Compound  Symmetry  Functional  net spin moment [Bohr magnetons per atom]
orthorhombic ZnBaCl4  No. 52  r²SCANh  0.00
trigonal AgLuTe2  No. 156  r²SCANh  0.00